Computed values

According to RPBE//r2SCAN+rVV10, the ligand transfer F* + HI → I* + HF, which hands I to a top Al atom (originally bonded to 5 F) on α-AlF3(01-12) at its fivefold-coordinated site (in-plane supercell area: 1.92 nm2) (remark: not checked against measurements) has a pre-reaction adsorption energy, negative for a bound state of -0.12 eV and an energy change of reaction, separated reactants to products after desorption of 0.76 eV.

According to r2SCAN+rVV10 on rescaled rev-vdW-DF2 geometries, a single I-for-Si substitution 5.1 Å under the mixed Si–Ti termination of Ti5Si3(0001) (remark: the same calculation in rev-vdW-DF2 missed its lab check on pure metals; the slab may have a lower magnetic state; run without spin, though it may be magnetic) has a substitution energy ΔE_sub (I source: HI gas minus 0.5 H2, Si sink: solid Si) of 2.52 eV.

According to HSE06 on r2SCAN geometries, an O atom (of a hydroxyl; neighbours Zn at 2.12 Å (which has 4 O), In at 2.13 Å (5 O), In at 2.25 Å (6 O); H at 1.023 Å; 1.02 Å from the defect) at interstitial H (charge +1; as a hydroxyl; nearest metals In at 2.6 Å, In at 2.7 Å, In at 2.7 Å, Zn at 2.8 Å and In at 2.9 Å) in amorphous indium zinc oxide with an atomic In:Zn ratio of 2:1 (remark: such values missed their lab check; a learned potential made the glass; includes a lasting rearrangement of the glass) has a C_Q(¹⁷O) of -3.07 MHz and an EFG tensor asymmetry of 0.21.

At the r2SCAN+rVV10 level, the band of the O-H stretch of hydrogen-bonded OH bonded to Si (the higher in wavenumber of 2 such; one mode per cell) at the reacting site after the step Ru(chd)(CO)3 → Ru(chd)(CO)2* + CO (chd = 1,3-cyclohexadiene) on Q³ α-cristobalite SiO2(101) surface (4.9 SiOH nm⁻²) (slab model with a cell area of 1.6 nm²) (remark: such values missed their lab check in r2SCAN+rVV10; the product may have lower forms; rough for a hydrogen-bonded group) shows an anharmonic frequency (Morse estimate) of 3566 1/cm.

According to rev-vdW-DF2, an ordered monolayer of the sulfonic acid C18H38O3S (R-SO3H → RSO3* + ½ H2, R = octadecyl) on clean platinum (111) surface (coverage 3.75 molecules nm⁻², 1 per surface cell) (remark: this kind of calculation missed its lab check; such tilts were far too large) has a chain tilt with respect to the substrate normal of 47 °.

According to r2SCAN on r2SCAN+rVV10 geometries, a surface N atom (bonded to 5 Ti, and to Mo of the adsorbate; level with the adsorbate-free surface's top heavy atom) beside intact adsorbed MoOCl4 on bare TiN(100) (coverage 0.86 per nm²) (remark: partly dissociated, with a bond stretched by over 18%; may be in another magnetic state; may include a change of magnetic state) has a final-state partial charge on N from Bader analysis, including the charge of the core hole of -1.50 e.

According to ωB97X-D3(BJ), the gas-phase protolysis TiH(CH3)Cp2 + H2 → TiH2Cp2 + CH4 has an activation entropy at 298 K and 1 bar relative to the separated reactants on the singlet surface of -148.4 J/(mol K) and a zero-point energy of the singlet transition state relative to the separated reactants of 21.7 kJ/mol.

At the r2SCAN level, C on Ge's site next to interstitial H in diamond-cubic Ge (Fd-3m) (at the measured lattice, charge 0, C3v symmetry, local vibrational mode: the 2nd highest of 4, a bend or wag of H across its bond to C, 2-fold degenerate) shows a proportion of the vibrational mode's kinetic energy localised on the hydrogen of the defect of 0.93 and a proportion of the vibrational mode's kinetic energy localised on the carbon of the defect of 0.07.

At the RPBE ΔSCF on r2SCAN+rVV10 geometries level, a Cl atom (bonded to Ti, and to Ta of the surface; one of 4 alike) of intact adsorbed TiCl4 on clean cubic TaN(100) in a distorted geometry (coverage = 0.65/nm2) (remark: its lab check passed, but had no case like this; the thin slab distorts; the surface is metastable, as it has a lower form; the slab is probably too thin, so it may be 0.4 eV off) shows an EB(Cl 2p3/2) (EF = 0, calibrated to one experimental line) of 199.42 eV.

According to HSE06, the Zn–F complex (Zn_In–F_O) in bixbyite diindium trioxide (minimum-energy configuration at every charge state) (remark: not checked against measurements) has a lowest eigenvalue of the elastic dipole tensor in charge state 0 (positive for lattice expansion) of -4.1 eV, a P2 (q = 0), elastic dipole tensor eigenvalue with P1 ≤ P2 ≤ P3 (positive for expansion) of -1.4 eV and a largest eigenvalue of the defect force-dipole tensor at charge 0 (positive when the defect expands the lattice) of -1.2 eV.

According to rev-vdW-DF2, Pt_1 on clean InAs(110) (remark: the same calculation in r2SCAN+rVV10 missed its lab check on barriers; the adatom is metastable, as it's lower once it enters or rearranges the surface; it may sink or react before it hops) has a hopping diffusion barrier along the second easiest direction of 1.199 eV.

According to r2SCAN on HSE06 geometries, Cu on Zn's site next to S on O's site in wurtzite ZnO (P63mc) (charge 0, spin 1/2, about Cs symmetry) has a total copper spin population of 0.59 electrons, a total oxygen spin population of 0.23 electrons, a total sulfur spin population of 0.15 electrons and a total zinc spin population of 0.03 electrons.

According to PBEsol on HSE06 geometries, a Si dangling bond (backed by three Si, a centre of the Pb family) with added OH (charge 0; 0.7 Å into the Si from the interface; nearest its centre are O at 0.5 Å, H at 1.0 Å and Si at 1.3 Å) in a stack of Si4O5N2 on Si(001) (remark: atoms' shifts narrowly missed their lab check; one small model of the interface) has a defect-induced initial-state Si 2p core-level shift for one atom 3.5 Å from the defect center of 0.11 eV, an initial-state contribution to the defect-induced Si 2p binding-energy shift ΔEB, averaged over 2 atoms at a distance of 3.6 Å from the defect center of 0.00 eV, a defect-induced initial-state Si 2p core-level shift for one atom 3.7 Å from the defect center of 0.02 eV, an initial-state N 1s core-electron binding energy shift (ΔCEBE) induced by the defect on one atom lying 4.0 Å from its centre, the lower in value of 2 classes at that radius of 0.01 eV, an initial-state N 1s core-level shift (CLS) in binding energy due to the defect for a single atom at 4.0 Å from its centre (higher in value of 2 inequivalent sites there) of 0.09 eV and a defect-induced initial-state Si 2p core-level shift for one atom 4.2 Å from the defect center of 0.02 eV.

At the HISS level, Lu on Hf's site next to a vacancy of O in monoclinic HfO2 (P21/c) (on the O site with 3 Hf neighbours at a mean 2.08 Å, net spin 0 μB at charge -1 and 1 μB at charge -2) (remark: the pair isn't bound at some charges; this method missed its lab check) shows an E(-1/-2) - E_VBM of 6.36 eV and an E_CBM - E(-1/-2) of 0.22 eV.

At the RPBE//rev-vdW-DF2 level, the reaction Al(N(CH3)2)2(iPr-amd)* → Al(N(CH3)2)2* + iPr-amd* on Al-terminated NiAl(100) (iPr-amd: N,N'-diisopropylacetamidinate) (remark: this method puts whole depositions too far uphill) shows a reaction energy for separately adsorbed reactants and products of -1.67 eV.

At the r2SCAN level, a Zn atom (bonded to 4 O and 1 H; to 5 O without the defect; 2.00 Å from the defect) at an O vacancy holding one H (charge -1; as H on metal; the missing O was bonded to 2 Ga and 1 Zn; nearest metals Ga at 1.7 Å, Zn at 2.0 Å, Ga at 2.5 Å, Zn at 3.0 Å and Ga at 3.1 Å) in amorphous Ga-Zn oxide (Ga:Zn = 2:1) (remark: such values missed their lab check; a learned potential made the glass; metals trap two of the electrons) shows a ⁶⁷Zn quadrupole coupling C_Q (eQV_zz/h) of 32.8 MHz and an EFG tensor asymmetry of 0.51.

According to r2SCAN, an O atom (neighbours Ga at 1.94 Å (which has 5 O), In at 2.13 Å (5 O), Ga at 2.15 Å (5 O), In at 2.18 Å (6 O); 2.41 Å from the defect) at an O vacancy holding one H (charge +1; as H on metal; the missing O was bonded to 1 In, 2 Ga and 1 Zn; nearest metals Ga at 1.8 Å, Zn at 2.1 Å, Ga at 2.3 Å, In at 2.4 Å and Ga at 3.5 Å) in In-Ga-Zn oxide (amorphous, 1:4:1 metal atomic ratio) (remark: not checked against measurements; a learned potential made the glass; without the cell's charged background, about 0.2 eV higher per unit of positive charge; with the core hole its sign may differ) has an initial-state contribution to the O 1s binding energy shift from the average over O atoms in the defect-free film of 0.54 eV and a defect-induced initial-state shift in the O 1s binding energy of the same atom of 0.39 eV.

According to rev-vdW-DF2//r2SCAN+rVV10, WCl5 on bare tetragonal rutile TiO2(110) (coverage 0.87 per nm², reacted: split into WCl3 (on O and Ti) and 2 × Cl (on Ti), 2 W-Cl bonds opened) (remark: not checked against measurements; depends on the slab's thickness; other products may be lower) has a reaction energy for chemisorption from the gas, with reaction at the surface (negative = exothermic) of -2.85 eV.

At the rev-vdW-DF2 level, an ordered monolayer of the carboxylic acid C9H18O2 (R-COOH → RCOO* + H*, R = octyl, H* on a surface anion) on bare hexagonal La2O3(0001) (coverage 2.99 molecules nm⁻², 2 per surface cell) (remark: not checked against measurements; includes a rearrangement of the surface) shows a per-molecule reaction energy ΔEr (from the uncoated surface and gaseous reactant, ΔEr < 0 favorable) of -2.38 eV and an area-normalised energy of reaction between the uncoated substrate and the vapour (negative when exothermic) of -7.1 eV/nm².

According to HSE06, interstitial Cu in Al4Sb3As (P-43m) (an ordered alloy) has a nearest-neighbor Cu-Al distance (charge state +1) of 2.61 angstrom.

According to r2SCAN, the H–S complex (H_i–S_O) in beta-gallium sesquioxide (C2/m, #12) (O sublattice position coordinated by 3 Ga atoms, mean separation 1.91 Å, total spin magnetization 1 μB (charge state +2), 0 μB (charge state +1)) (remark: one charge is never the lowest (negative U); the pair isn't bound at some charges; the host also self-traps holes; such energies were too low in their lab check) has a vertical excitation energy from the VBM to the defect level, initial charge state +2 of 0.94 eV.

According to r2SCAN, I at an interstitial site (I_i) in RhSi (rhodium monosilicide) (Pnma, #62) (alternative low-energy site, I kicks out a host Si atom and occupies its site, coordinated by 6 Rh and 3 Si, 0.10 Å from the nearest ideal Si position, with host Si displaced off-lattice) (remark: not checked against measurements; the lowest interstitial has a host atom off its site, which may take a high barrier to reach; the small cell strains the interstitial, raising its energy) has a relative energy E_rel with respect to the site most favoured by r2SCAN (I with 6 Rh and 4 Si neighbours, host Si pushed off its lattice site, no zero-point correction) of 0.05 eV.

According to harmonic transition-state theory on RPBE//rev-vdW-DF2, the reaction Si3H8* → SiH3SiH2* + SiH3* on Si-terminated tetragonal MoSi2(112) precovered with 5.6 I per nm² (1.24 nm² cell) (remark: the surface itself rearranges; the barrier may be far too high, as the path may not begin at the reactant's lowest pose; the layer rearranges into a higher form than its reference, and a lower one may exist; the search may have missed a lower arrangement of the layer; only an estimate, as no saddle converged; the reactant is unbound in this method, so this means little) has a log10 of the rate constant of the forward reaction in s⁻¹ at 200 °C of -30.0, a log10 of the rate constant of the forward reaction in s⁻¹ at 300 °C of -22.9 and a log10 of the rate constant of the forward reaction in s⁻¹ at 400 °C of -17.9.

At the r2SCAN on r2SCAN+rVV10 geometries level, a C atom (bonded to 3 H and Si; one of 3 alike) of intact adsorbed SiMe3(OMe) on hydroxyl-covered monoclinic ZrO2(-111) with a bridging OH density of 4.5 × 10¹⁴ cm⁻² (coverage = 0.75/nm2) (remark: a bond of the surface opens) shows a Bader atomic charge q(C) in the electronic ground state of -0.70 e, a final-state partial charge on C from Bader analysis, including the charge of the core hole of -1.40 e, a ΔN_Bader of the adsorbate (core-hole state minus ground state, overestimates charge transfer) of 0.08 and a range (max − min) of C 1s shifts over like atoms in the initial-state approximation of 0.36 eV.

According to r2SCAN with HSE06 band edges, Co replacing Mg (Co_Mg) in ordered Mg0.125Zn0.875Se (F-43m, #216) (atomically ordered alloy, growth limit most favourable to defect formation, cobalt and magnesium chemical potentials of -0.13 and -2.42 eV, respectively, measured from the elements) (remark: not checked against measurements) has a formation energy in the 0 charge state with the Fermi level at the valence band maximum of -0.12 eV, a formation energy in the -1 charge state with the Fermi level at the valence band maximum of 2.23 eV and a formation energy ΔEf with the Fermi level at the center of the bandgap of -0.12 eV.

According to B3LYP-D4/C-PCM with 12 explicit outer waters, [AsO(C6H4O2)(OH)]2- (solvent: water) (trigonal pyramidal, singlet, ligand bound by 1 phenolic O; ligand, in any protonation state: catecholate) has an average of the As–O(Ar) bond lengths of 1.894 angstrom, an average As=O bond length of 1.723 angstrom, an average As–O(hydroxide) bond length of 1.850 angstrom, a number of hydrogen bonds donated to outer-sphere water molecules of 0.00 and a number of hydrogen bonds accepted from outer-sphere water molecules of 8.

At the r2SCAN+rVV10//rev-vdW-DF2 level, the reaction Ru(dmpd)2* → Ru(CH3C(CH2)CHC(CH2)CH2)(dmpd)* + H* on Ru(10-15) precovered with 1.2 dmpd per nm² (1.69 nm² cell, dmpd: 2,4-dimethylpentadienyl) (remark: the same calculation in rev-vdW-DF2 missed its lab check on clean surfaces' barriers) shows an apparent activation energy relative to the gas-phase reactant of -3.36 eV.

At the r2SCAN level, an O atom (bonded to 2 In and 1 Ga; 3.35 Å from the defect) at an O vacancy with one H 3.1 Å away (charge -1; as H on metal; the missing O was bonded to 1 In, 2 Ga and 1 Zn; the metals nearest to the vacant site are Zn at 1.6 Å, In at 2.0 Å, Ga at 2.3 Å, In at 3.2 Å and Ga at 3.4 Å) in a-InGaZnO4 at a low density of 5.24 g/cm³ (remark: such values missed their lab check; a learned potential made the glass; it may ionize in a larger cell; metals trap two of the electrons, and in HSE06 such forms are almost never as stable as charge +1) shows a C_Q(¹⁷O) of 6.15 MHz and an EFG tensor asymmetry of 0.42.

At the PBEsol on rescaled r2SCAN geometries level, O bound to the Co vacancy in CoSi2 (cobalt disilicide) (Fm-3m, #225) (remark: not checked against measurements) shows a log10 of the vacancy concentration per host atom required to trap 50% of the O at 100 °C of -15.5, a log10 of the vacancy concentration per host atom required to trap 50% of the O at 400 °C of -8.6 and a log10 of the vacancy concentration per host atom required to trap 50% of the O at 800 °C of -5.3.

According to ωB97X-D3(BJ), gaseous GaMe3(py)⁺ (doublet, cation of: trimethyl(pyridine)gallium) has a maximum Hirshfeld spin on an individual methyl ligand of 0.78 and a Hirshfeld spin population on the pyridine ligand of 0.01.

According to HSE06 (relaxed in HSE06), an O vacancy holding one H in amorphous In-Al oxide (In:Al = 2:1) (Fermi level at the conduction band minimum, against ½O2 and ½H2) (remark: a learned potential made the glass; not checked against measurements) has a formation energy standard deviation among defect sites, charge +1 of 0.17 eV.

According to LC-ωPBE-D3(BJ)/SMD//B3LYP-D4, the aqueous cleavage of the Si-O bond of SiF2-O in the ring SiF2O(SiH2O) (a cluster model of strained SiO2) by water (helped by H3PO4) (3 further explicit waters, etchant at 1 mol/L, an alternative to the lowest path found, associative path) (remark: this method missed its lab check; rough, as a constrained structure stands in for a saddle) has a Gibbs free energy barrier at 25 °C (largest rise from the reactants or any preceding minimum) of 28.3 kJ/mol.